Q: What does r2SCAN give for CaZrCo4P4 (P4/mmm)?
A: The magnetisation μ0M is 0.26 T and the spin polarization ratio at the Fermi level is 5 %.

Task: estimate the r²SCAN+U result for RbZnPuF6 (Imma).
Answer: magnetisation μ0M 0.40 T